Formula, System, Functional, Remark, Result
CpCo(CO)2/Al(111) (bare surface), "not dissociated, surface concentration 0.91E14 cm-2", r²SCAN+rVV10, "partly dissociated, with a bond stretched by over 18%", adsorption-induced work function change 0.08 eV
Ti(N(CH3)2)2Cl2 adsorbed on Al-terminated γ-TiAl(110) precovered with 19.0 Ti per nm², in-plane cell area 1.37 nm², rev-vdW-DF2, the surface itself rearranges; the layer rearranges into a lower form than its reference; an adsorbed state may be short-lived; it may split as it lands, "work function change upon adsorption, ΔΦ -0.50 eV; highest-frequency harmonic mode of the adsorbate 2954 cm⁻¹"